{"compound": "single Mo adatom on one pseudomorphic layer of Co grown on Ru(0001)", "method": "PBEsol", "remark": "the same calculation in r2SCAN+rVV10 missed its lab check on metal adatoms; the added element's arrangement is assumed; one such structure, met by chance", "E_ad from the free atom, after surface incorporation or rearrangement [eV]": -6.318}
{"compound": "AlSb", "space_group": "F-43m, no. 216", "system": "intrinsic stacking fault (ISF) on (111), n = 2×10²⁰ cm⁻³", "method": "r2SCAN", "remark": "not checked against measurements", "fault energy per unit area [mJ/m²]": 28.0}
{"compound": "(101) face of alpha-cristobalite SiO2 carrying 4.9 hydroxyls per square nanometre as single silanols", "system": "O atom (in a molecule with no bond to the surface; bonded to H and O; accepting an H bond from O) of intact adsorbed H2O2, coverage 0.61 × 10¹⁴ cm⁻²", "method": "PBEsol ΔSCF on r²SCAN+rVV10 geometries", "remark": "not checked against measurements; less sure, as electrons probably drifted into a level that the hole pulls down", "chemical shift ΔE_b of the O 1s photoelectron line, referred to O attached to H and a second O in gas-phase H2O2 [eV]": -0.01}
{"compound": "bare TiN(100)", "system": "surface Ti atom (bonded to 5 N, and to O of the adsorbate; 0.2 Å above the adsorbate-free surface's top heavy atom) beside intact adsorbed butanal, coverage 0.86 per nm²", "method": "r²SCAN ΔSCF on r²SCAN+rVV10 geometries", "remark": "its lab check passed, but had no case like this; its calibration, in a metal, may not carry over", "Fermi-referenced Ti 2p3/2 XPS binding energy calibrated to a single measured peak [eV]": 455.49}
{"compound": "third transition state in the aqueous cleavage of the Si-O bond of Si(OSiH3)2(OH)-OSiH3 (a cluster model of SiO2) by H2O2 (keeping its O-O bond)", "system": "3 further explicit waters, etchant at 1 mol/L, associative path; at this point: Si-O breaks", "method": "ωB97M-V/SMD//B3LYP-D4", "Si(central)–O(leaving) Wiberg index": 0.20, "charge of the central Si in Knizia's intrinsic atomic orbital scheme [e]": 1.89, "IAO partial charge of the leaving oxygen atom [e]": -0.87}
{"compound": "amorphous oxide with a metal composition of In:Ga:Zn = 2:2:1", "system": "Ga atom (bonded to 4 O; 2.96 Å from the defect) at interstitial H (charge +1; as a hydroxyl; nearest metals Ga at 2.5 Å, In at 2.7 Å, Ga at 2.8 Å, Zn at 2.8 Å and In at 2.9 Å)", "method": "HSE06 on r²SCAN geometries", "remark": "such values missed their lab check; a learned potential made the glass", "C_Q(⁷¹Ga) [MHz]": 14.3}
{"compound": "a-InGaZnO4", "system": "In atom (neighbours O at 2.10, 2.10, 2.12, 2.22 and 2.33 Å; nearest metal Zn at 2.95 Å; 2.51 Å from the defect) at an O vacancy (charge +1; the missing O was bonded to 1 In and 3 Ga; nearest metals Ga at 2.0 Å, Ga at 2.3 Å, Ga at 2.4 Å, In at 2.5 Å and Ga at 3.7 Å)", "method": "HSE06 on r²SCAN geometries", "remark": "not checked against measurements; a learned potential made the glass; it may ionize in a larger cell; this method's Ga and In couplings were 30 to 70% too small in two measured radicals; the isotropic part lacks core polarization; this form is never the stable one in HSE06", "Fermi contact term for ¹¹⁵In [MHz]": 121, "smallest-magnitude eigenvalue of the In-115 hyperfine matrix [MHz]": 117, "middle eigenvalue of the In-115 hyperfine matrix (ordered by magnitude) [MHz]": 118, "¹¹⁵In hyperfine coupling tensor principal component (largest in magnitude) [MHz]": 129}
{"compound": "Ti5Si3", "space_group": "P63/mcm", "system": "Al on Si's site, rich limits set by the pure elements or spontaneous vacancies, ignoring other compounds", "method": "RPBE on r²SCAN geometries", "remark": "not checked against measurements", "solution energy of Al under Ti-rich conditions, relative to bulk Al [eV]": -0.71, "solution energy of Al under Si-rich conditions, relative to bulk Al [eV]": 1.29}